formula & system & functional & remark & result \\
\hline
surface reaction WF$_{6}$(ad) → WF$_{5}$(ad) + F(ad) on the Si termination of tetragonal WSi$_{2}$(112) in the presence of preadsorbed Si (14.5 atoms per nm²) & slab area 1.24 × 10⁻¹⁴ cm² per cell & optB88-vdW//rev-vdW-DF2 & the same calculation in rev-vdW-DF2 missed its lab check on clean surfaces' barriers; the search may have missed a lower arrangement of the layer; the saddle is mainly another motion than the bond's breaking & transition-state energy relative to the gas-phase reactant -0.49 eV \\
splitting of BH$_{2}$OC(CH$_{3}$)(CHC(CH$_{3}$)(O))* on Rh(100) into co-product adsorbates acetylacetonate (acac*) and BH$_{2}$* & acac: acetylacetonate & rev-vdW-DF2 & this method missed its lab check; further bonds break past the saddle & transition-state energy relative to the gas-phase reactant -1.38 eV \\
reaction Cu(hfac)(cod)* → Cu(cyclo[CCH2CH2CHCHCH2CH2CH])(hfac)* + H* on Al-terminated θ-CuAl2(001) precovered with 21.9 Cu per nm² & 1.83 nm² cell, cod: 1,5-cyclooctadiene, hfac: hexafluoroacetylacetonate & RPBE//rev-vdW-DF2 & the surface itself rearranges; counts from the reactant's rearranged layer; the layer is metastable & transition-state energy relative to the gas-phase reactant 1.25 eV \\
the reaction TaCl5* → TaCl4* + Cl* on Al-terminated Al3Ta(110) precovered with 7.2 Cl per nm² & 1.4 nm² cell & RPBE//rev-vdW-DF2 & the barrier may be far too high, as the path may not begin at the reactant's lowest pose; the surface itself rearranges; counts from the reactant's rearranged layer; may include a further rebuilding of the surface; DFT didn't follow the whole path & transition-state energy relative to the gas-phase reactant 2.58 eV \\
HCOOH* dissociation into HCO* and OH* on Mo(110) with 10.7 preadsorbed CO per nm² & slab area 1.12 × 10⁻¹⁴ cm² per cell & rev-vdW-DF2 & this method missed its lab check on clean surfaces' barriers; the barrier may be too high, as the path starts above the reactants' lowest state; any barrier to entering the layer is left out & transition-state energy relative to the gas-phase reactant 0.07 eV \\
AlH(CH$_{3}$)$_{2}$* → AlH(CH$_{3}$)* + CH$_{3}$* on RuAl(100) with Al termination and a CO precoverage of 11.2 per nm² & slab area 1.07 × 10⁻¹⁴ cm² per cell & RPBE//rev-vdW-DF2 & the layer rearranges into a higher form than its reference, and a lower one may exist; the barrier may be too low, as DFT didn't follow the whole path & transition-state energy relative to the gas-phase reactant 3.36 eV \\
elementary step SiI$_{2}$* → SiI* + I* at the Co/Si-terminated (110) surface of CoSi$_{2}$ & - & optB88-vdW//rev-vdW-DF2 & the same calculation in rev-vdW-DF2 missed its lab check & transition-state energy relative to the gas-phase reactant -2.34 eV \\
elementary step ScI$_{3}$* → ScI$_{2}$* + I* on Al$_{3}$Sc(111) (Al/Sc termination, CH$_{3}$CH(CH$_{2}$)CH$_{3}$ precoverage 3.4 nm⁻²) & slab area 1.16 × 10⁻¹⁴ cm² per cell & r2SCAN+rVV10//rev-vdW-DF2 & the same calculation in rev-vdW-DF2 missed its lab check on clean surfaces' barriers; the barrier may be too high, as the path starts above the reactants' lowest state; the saddle has no imaginary mode on a rigid slab; the layer rearranges into a higher form than its reference, and a lower one may exist; any barrier to entering the layer is left out & transition-state energy relative to the gas-phase reactant -0.89 eV \\
I abstraction from adsorbed SiI$_{3}$OC(CH$_{3}$)(CHC(CH$_{3}$)(O)) to give adsorbed SiI$_{2}$OC(CH$_{3}$)(CHC(CH$_{3}$)(O)) and adsorbed I on the Ni/Si-terminated NiSi(010) surface (axes b < a < c) & - & optB88-vdW//rev-vdW-DF2 & the same calculation in rev-vdW-DF2 missed its lab check; the barrier may be too low, as DFT didn't follow the whole path; it probably has a faster way to split & transition-state energy relative to the gas-phase reactant -2.56 eV \\
reaction Ni(CH2CHCH2)(Cp)* → Ni(CH2CHCH)(Cp)* + H* on Si-terminated NiSi2(111) precovered with 5.2 CH2CHCH2 per nm² & slab area 1.15 × 10⁻¹⁴ cm² per cell & rev-vdW-DF2 & this method missed its lab check on clean surfaces' barriers; the layer has a lower arrangement that the search missed; the surface itself rearranges; counts from the reactant's rearranged layer; the top may be too high, as its layer is in a higher form than the reactant's; the search may have missed a lower arrangement of the layer & transition-state energy relative to the gas-phase reactant 1.39 eV \\
reaction Ti(CH3)2Cp2* → Ti(CH2)(CH3)Cp2* + H* on Si-terminated C54-TiSi2(111) precovered with 13.2 H per nm² & slab area 1.82 × 10⁻¹⁴ cm² per cell & RPBE//rev-vdW-DF2 & the layer has a lower arrangement that the search missed; the barrier may be too high, as the path starts above the reactants' lowest state; the surface itself rearranges; counts from the reactant's rearranged layer; the top may be too high, as its layer is in a higher form than the reactant's; the search may have missed a lower arrangement of the layer; may include a further rebuilding of the surface; only an estimate, as no saddle converged & transition-state energy relative to the gas-phase reactant 2.64 eV; difference in gas-referenced transition-state energy between the covered and clean surfaces (covered − clean) 1.45 eV \\
decomposition of NH$_{3}$* to NH$_{2}$* + H* over silicon-terminated NbSi$_{2}$(10$\bar{1}$2) with preadsorbed nitrogen (5.9 atoms/nm²) & slab area 1.53 × 10⁻¹⁴ cm² per cell & RPBE//rev-vdW-DF2 & the layer has a lower arrangement that the search missed; the surface itself rearranges; counts from the reactant's rearranged layer; the top may be too high, as its layer is in a higher form than the reactant's; any barrier to entering the layer is left out & transition-state energy relative to the gas-phase reactant 0.57 eV \\
the reaction Al(N(CH3)2)3* → Al(N(CH3)2)2* + N(CH3)2* on Al/Ni-terminated NiAl(110) precovered with 8.5 CO per nm² & 1.64 nm² cell & RPBE//rev-vdW-DF2 & the surface itself rearranges; any barrier to entering the layer is left out & transition-state energy relative to the gas-phase reactant 2.68 eV \\
Ru(acac)3* → Ru(CH$_{3}$C(O)CHC(CH$_{2}$)O)(acac)2* + H* on CO-modified Ru(0001) (CO coverage 5.7 nm⁻²) & 1.59 nm² cell, acac: acetylacetonate & r2SCAN+rVV10//rev-vdW-DF2 & the same calculation in rev-vdW-DF2 missed its lab check on clean surfaces' barriers; any barrier to entering the layer is left out & transition-state energy relative to the gas-phase reactant -3.38 eV \\
decomposition of surface-bound SiH$_{4}$ to surface-bound SiH$_{3}$ and H on Si-terminated MnP-type RhSi(011) (b < a < c) bearing a Cl precoverage of 8.8 per nm² & slab area 1.58 × 10⁻¹⁴ cm² per cell & RPBE//rev-vdW-DF2 & any barrier to entering the layer is left out; the saddle is mainly another motion than the bond's breaking & transition-state energy relative to the gas-phase reactant 1.23 eV \\
NH$_{3}$(ad) → NH$_{2}$(ad) + H(ad) on Cp/Ir(111) (Cp precoverage 1.9 × 10¹⁴ cm⁻²) & slab area 1.61 × 10⁻¹⁴ cm² per cell & RPBE//rev-vdW-DF2 & the layer has a lower arrangement that the search missed; any barrier to entering the layer is left out & transition-state energy relative to the gas-phase reactant 0.90 eV \\
reaction Si$_{2}$Cl$_{6}$* → SiCl$_{2}$SiCl$_{3}$* + Cl* on Ni-terminated δ-Ni$_{2}$Si(100) (axes b < a < c) precovered with 1.9 PF$_{3}$ per nm² & slab area 1.05 × 10⁻¹⁴ cm² per cell & RPBE//rev-vdW-DF2 & any barrier to entering the layer is left out & transition-state energy relative to the gas-phase reactant 1.42 eV \\
the reaction SiH3Cl* → SiH2Cl* + H* on Si-terminated PtSi(011) (axes b < a < c) precovered with 5.1 F per nm² & 1.58 nm² cell & r2SCAN+rVV10//rev-vdW-DF2 & the same calculation in rev-vdW-DF2 missed its lab check on clean surfaces' barriers; any barrier to entering the layer is left out; the top lies below the separated reactants or products & transition-state energy relative to the gas-phase reactant 0.03 eV \\
SiH$_{3}$CH$_{3}$* → CH$_{3}$* + SiH$_{3}$* on Ta-precovered, Si-terminated TaSi$_{2}$(10$\bar{1}$2) (17.7 Ta/nm²) & slab area 1.53 × 10⁻¹⁴ cm² per cell & rev-vdW-DF2 & this method missed its lab check on clean surfaces' barriers; the layer has a lower arrangement that the search missed; the barrier may be too high, as the path starts above the reactants' lowest state & transition-state energy relative to the gas-phase reactant -2.11 eV \\
elementary step Si$_{3}$H$_{8}$* → SiH$_{3}$SiHSiH$_{3}$* + H* on CoSi(100) (Co/Si termination, CO precoverage 3.4 nm⁻²) & slab area 1.17 × 10⁻¹⁴ cm² per cell & RPBE//rev-vdW-DF2 & the barrier may be too low, as DFT didn't follow the whole path; the top lies below the separated reactants or products & transition-state energy relative to the gas-phase reactant -1.00 eV \\
reaction HCl* → Cl* + H* on Al/Rh-terminated RhAl(110) precovered with 6.9 Cl per nm² & slab area 1.01 × 10⁻¹⁴ cm² per cell & RPBE//rev-vdW-DF2 & any barrier to entering the layer is left out & transition-state energy relative to the gas-phase reactant 0.57 eV \\
decomposition of surface-bound SiH$_{4}$ to surface-bound SiH$_{3}$ and H on Si-terminated IrSi(011) (b < a < c) bearing an Cl precoverage of 8.9 per nm² & slab area 1.57 × 10⁻¹⁴ cm² per cell & r2SCAN+rVV10//rev-vdW-DF2 & the same calculation in rev-vdW-DF2 missed its lab check on clean surfaces' barriers; any barrier to entering the layer is left out & transition-state energy relative to the gas-phase reactant 0.05 eV \\
the reaction SiCl3CH3* → CH3* + SiCl3* on Co(0001) & - & RPBE//rev-vdW-DF2 & the path may rise further; only an estimate, as no saddle converged; further bonds break past the saddle & transition-state energy relative to the gas-phase reactant 2.17 eV \\
the reaction MoH2Cp2* → MoH2(cyclo[CCHCHCHCH])(Cp)* + H* on Si-terminated tetragonal MoSi2(112) precovered with 4.8 I per nm² & 1.65 nm² cell & r2SCAN+rVV10//rev-vdW-DF2 & the same calculation in rev-vdW-DF2 missed its lab check on clean surfaces' barriers; the surface itself rearranges; the layer rearranges into a higher form than its reference, and a lower one may exist; any barrier to entering the layer is left out & transition-state energy relative to the gas-phase reactant -0.15 eV \\